Simulation summary

crystal & case & theory & remark & result \\
\hline
Zr-site Pd in amorphous ZrB$_2$ & unweighted average over sites & r²SCAN & a learned potential made the glass & Q$_B$(Pd) -0.39 e; Bader volume of Pd 17.4 Å^3; local magnetic moment of Pd 0 μB; distance between Pd and the closest atom 2.22 Å \\
In-Zn-O in the amorphous phase (In:Zn at. ratio 1:2) & O atom (bonded to 1 In and 3 Zn; 3.86 Å from the defect) at interstitial H (charge +1; as a hydroxyl; nearest metals Zn at 2.4 Å, Zn at 2.4 Å, Zn at 2.5 Å, Zn at 2.6 Å and In at 2.6 Å) & LAK on r²SCAN geometries & such values missed their lab check; a learned potential made the glass & ¹⁷O quadrupole coupling C_Q (eQV_zz/h) -2.48 MHz \\
beta-silicon nitride & B$_{Si}$–Ti$_{Si}$ complex, charge 0, spin 1/2, about Cs symmetry, nucleus: Si with 4 N at 1.70 to 1.78 Å, 1.78 Å from the atom with the most spin & HSE06 & the isotropic part lacks core polarization & Fermi-contact hyperfine coupling a for silicon-29 25.0 MHz; A$_{dip}$(²⁹Si) (A∥ = A$_{iso}$ + 2A_dip) 0.35 MHz \\
clean InN(0001)-2×2 with In adatoms & neutral Ca atom on In's site, 1.30 nm² cell & HSE06-D3(BJ)//r²SCAN+rVV10 & r2SCAN+rVV10 missed its lab check; includes a rearrangement of the surface; its electronic state is in doubt; the polar slab has an unscreened field; the reference's carrier lies at the surface, so it depends on that one's depth & E$_{seg}$(5→adatom) (negative = favourable) 1.27 eV; segregation energy from the fifth atomic layer to a top-layer site that bears an adatom (negative if favourable) -0.57 eV; E$_{seg}$ from atomic layer 5 to a 3-fold surface-layer site (negative if favourable) -0.79 eV; energy change on moving the solute from the fifth to the third atomic layer (negative if favourable) 0.02 eV \\
In on P's site near the interface of Al2O3 on In-terminated InP(001) & 7.8 Å into the InP from interface 2, the lower cation-terminated (001) face of InP against Al2O3, at a site bonded to 4 In & HSE06 & one site in one model & total spin magnetic moment (q = -1) 1 μB; nearest-neighbor distance of the In atom, to In, charge state -1 2.670 Å; IAO atomic charge of In for the defect in charge state -1 -0.31 e; largest Hirshfeld atomic magnetic moment, on In, in charge state -1 0.26 μB \\
cadmium telluride & O hopping between interstitial positions, path: the lowest for long-range travel, charge 0 & PBEsol & a rival form or path lies close; not checked against measurements & migration volume (positive if pressure raises the barrier) -2.9 Å^3; strain derivative of the migration barrier for biaxial strain in the (001) plane (tensile positive), minimum over orientations -13 meV/%; biaxial strain sensitivity of the activation energy for migration, (001) plane, tension positive, signed maximum over orientations 41 meV/%; smallest signed change in migration barrier per unit tensile strain over all orientations, uniaxial stress along [110] -7 meV/%; upper limit over orientations of the slope of hopping barrier versus tensile strain, uniaxial loading along [110] 27 meV/% \\
gaseous MoCl3(NCMe)⁻ & triplet, rearranged, anion of: (acetonitrile)trichloromolybdenum & ωB97X-D3(BJ) & - & Hirshfeld partial charge on molybdenum 0.50 e; lowest net atomic charge on Cl from Hirshfeld population analysis -0.40 e; maximum Cl partial atomic charge (Hirshfeld) -0.33 e; net Hirshfeld spin population at the Mo site 1.62; lowest Hirshfeld atomic spin density among the Cl atoms 0.09; maximum Hirshfeld spin population on a single Cl atom 0.12 \\
hydrolysis of the Ta–O bond in the Ta$_2$O$_5$ cluster model TaO(OH)$_2$-OTaO(OH)$_2$ by H2O in aqueous solution & hydrolytic cleavage in neat water with 6 additional explicit waters & PBE0-D3(BJ)/SMD//B3LYP-D4 & this method missed its lab check; includes the metal's uptake of water; the metal may hold too few waters; forms with a further bridge, which can be much lower, were left out & complexation free energy at 25 °C (reactant complex minus separated reactants) -90.7 kJ mol⁻¹; Gibbs free energy of activation for Ta–O bond cleavage at 25 °C relative to the separated reactants -28.1 kJ mol⁻¹; Gibbs free energy of the product complex relative to the separated reactants at 25 °C -53.3 kJ mol⁻¹ \\